First-principles data

At the RPBE//r2SCAN+rVV10 level, the ligand transfer F* + AlCl3 → Cl* + AlFCl2, which hands Cl to a top Al atom (originally bonded to 4 F and 2 O) on amorphous-state AlOF (simulation cell with a 1.39 nm² cross-section parallel to the surface) (remark: not checked against measurements; one site of one small amorphous model; the starting site has a lower form) shows an energy of the lowest-energy bound state located relative to the separated reactants of -0.77 eV and a ΔE_r from the lowest-energy bound state found to the separated products of 0.98 eV.